First-principles data

silicon carbide (SiC) [#186], In on the Si sublattice at the C-terminated core of the Frank partial dislocation of vacancy character, polytype 4H, Burgers vector b = 1/4[0001], line sense ⟨11-20⟩, fault lying in (0001), best core structure located, defects 12.3 Å apart along the core; HSE06 on r2SCAN geometries (remark: the same calculation in r2SCAN missed its lab check in Si); binding energy to the dislocation in charge state -1 (positive = attractive): 1.76 eV; binding energy to the dislocation in charge state 0 (positive = attractive): 2.92 eV